Calculated properties

Formula & Space group & System & Theory & Remark & Result \\
\hline
O vacancy with 2 neighboring O replaced by 2 N, near the a-SiO$_{2}$/a-InGaZnO$_{4}$ interface & - & z = 1.6 Å into amorphous SiO$_{2}$, with z = 0 at interface 1 & DFT-HSE06 & one site in one model & total spin magnetic moment (q = 0) 0.00 μ_B \\
4H-silicon carbide & P6$_{3}$mc & vacancy–S defect pair (V$_\text{C}$–S$_\text{C}$), at the h site of C and the k site of C, spin moment 0 μB in charge state +2 and 1 μB in charge state +1 & HISS & such barriers missed their lab check, and real ones can be far lower & Marcus barrier for electron capture in charge state +2 0.33 eV; classical hole trapping barrier from configuration-coordinate potential energy curves, defect charge +1 before capture 0.80 eV; Marcus activation energy for hole capture by the defect in charge state +1 0.31 eV \\
tetragonal P42/nmc ZrO$_{2}$ with Ag substituting 6.25% of the cation sites and charge-compensating vacancies on 4.69% of the O sites & - & zero external stress, random alloy modelled by one Zr$_{30}$Ag$_{2}$O$_{61}$ SQS & DFT-PBEsol & the same calculation in r2SCAN+rVV10 missed its lab check & total energy difference with respect to the monoclinic polymorph 22.0 meV per formula unit \\
AlSb & F-43m & Au on Al's site at the Sb core of the 30° Shockley partial, Burgers vector 1/6⟨112⟩, line along ⟨110⟩, glide plane (111), core structure: glide set, with its core atoms paired along the line, one defect per 17.5 Å of line & HSE06 on r2SCAN geometries & the same calculation in r2SCAN missed its lab check in Si; includes the potential of a charged line, which depends on the cell & defect–dislocation binding energy at midgap E$_{F}$, q = -1 at the core and q = -2 in the bulk, positive for attraction 0.78 eV; defect–dislocation interaction energy at defect charge q = -1, with attraction counted as positive 0.93 eV; defect–dislocation interaction energy at defect charge q = -2, with attraction counted as positive 0.71 eV \\
amorphous InGaZnO_x (In/Ga/Zn molar ratio 3/2/1) & - & Zn atom (neighbours O at 1.97, 2.01, 2.06, 2.10 and 2.16 Å; nearest metal Ga at 3.01 Å), melt-quench model no. 6, without defects & LAK ΔSCF on r2SCAN geometries & not checked against measurements; a learned potential made the glass & core-electron binding energy shift ΔCEBE of Zn 2p from the Zn mean in the defect-free film -0.10 eV \\
tetragonal hafnium silicate (HfSiO$_{4}$) & I4$_{1}$/amd & N dopant on an O site, μ$_{tot}$(q = +3) = 2 μB, μ$_{tot}$(q = +2) = 1 μB, q = +2 in a metastable atomic configuration & DFT-r2SCAN & one charge is never the lowest (negative U); the same atoms are lower as another defect; the spin is unsure; such values missed their lab check & effective mode energy in charge state +3, one-dimensional +3/+2 configuration coordinate 26 meV; E$_{rel}$ (q = +2, from the q = +3 geometry) 1.85 eV; Huang-Rhys parameter for charge state +2, from the relaxed geometry of charge state +3 44; effective mode energy in charge state +2, one-dimensional +3/+2 configuration coordinate 38 meV; emission FWHM at 0 K for electron capture in charge state +3 0.62 eV \\
Ga-Zn-O in the amorphous phase (Ga:Zn at. ratio 5:1) & - & Ga atom (bonded to 4 O; 2.02 Å from the defect) at an O vacancy (charge +2; the missing O was bonded to 3 Ga; nearest metals Ga at 1.5 Å, Ga at 2.0 Å, Ga at 2.8 Å, Ga at 3.0 Å and Ga at 3.4 Å) & HSE06 on r2SCAN geometries & such values missed their lab check; a learned potential made the glass & ⁷¹Ga C_Q 24.9 MHz \\
gas-phase abstraction by NH$_{2}$ from Cu(iPr-amd), giving Cu(CH$_{3}$CH(CH$_{2}$)NC(CH$_{3}$)NCH(CH$_{3}$)CH$_{3}$) and NH$_{3}$ & - & iPr-amd: N,N'-diisopropylacetamidinate & ωB97X-D3(BJ) & - & reaction entropy ΔS$_{r}$ (298 K, 1 bar) -7.2 J/(mol K); zero-point energy correction to the reaction enthalpy 6.8 kJ mol⁻¹ \\
diamond cubic Si & Fd-3m & Au on Si's site next to Te on Si's site, charge -1, atom: Au with 3 Si at 2.34 Å and 1 Te at 2.71 Å, part of the defect & HSE06 ΔSCF on r2SCAN geometries & such values missed their lab check, which had only other elements; the reference defect: the ground state's spin is unsure; one k-point can split like atoms by about 0.3 eV; the frozen core may make Au's shifts too large & Au 4f binding energy minus that of gold substituting for silicon in charge state -1 -0.92 eV \\
CHOH adsorbed on the Mo(321) surface precovered with 1.2 × 10^14 C$_{6}$H$_{6}$/cm² & - & A = 1.67 nm² & optB88-vdW//rev-vdW-DF2 & the same calculation in rev-vdW-DF2 missed its lab check on clean surfaces & formation energy w.r.t. CH$_{4}$(g) + H$_{2}$O(g) + H$_{2}$(g) 0.93 eV \\
Ru(0001) with no preadsorbed species & - & band of the symmetric Ru-C stretch of CH2 bonded to C and three Ru (mixed with the skeletal bend at Ru bonded to C and 9 Ru; one mode per cell) at the reacting site before the step Et* → CH2=CH2* + H* (earlier: Et is adsorbed alone), simulation cell of 1.0 nm² & DFT-PBEsol & not checked against measurements & out-of-plane IR intensity per cell 0.1 km/mol \\
bare (111)-oriented palladium surface & - & C atom (bonded to H and 2 O) of intact adsorbed HCOOH, adsorbate coverage of 0.95 per nm² & r2SCAN ΔSCF on r2SCAN+rVV10 geometries & - & E$_{B}$(C 1s) (E$_{F}$ = 0, calibrated to one experimental line) 287.59 eV \\